First-principles data

- monoclinic MnRbICl2 (#11): r2SCAN+U+rVV10 Mn quadrupolar coupling magnitude 42.5 MHz, highest zero-field quadrupole resonance frequency of the Mn nuclei 11.7 MHz, principal component of the electric field gradient at the iodine site 22.6 ×10²¹ V/m², (V_xx − V_yy)/V_zz at the I site 0.39, I quadrupolar coupling magnitude 377 MHz, highest zero-field quadrupole resonance frequency of the I nuclei 110 MHz
- MgCoIn (Pmmm): DFT (r2SCAN) R at λ = 450 nm 52 %, R at λ = 550 nm 56 %, R at λ = 633 nm 57 %, R at λ = 650 nm 59 %
- NaLiCoCl4 (C2): r2SCAN+U+rVV10 Bader volume averaged over Na sites 8.9 Å3, Bader volume averaged over Li sites 3.8 Å3, Bader volume averaged over Co sites 12.3 Å3, Bader volume averaged over Cl sites 32.3 Å3
- hexagonal Zn3Au2Ba (#191): DFT (r2SCAN) R at λ = 450 nm 66 %, R at λ = 550 nm 72 %, R at λ = 633 nm 75 %, R at λ = 650 nm 75 %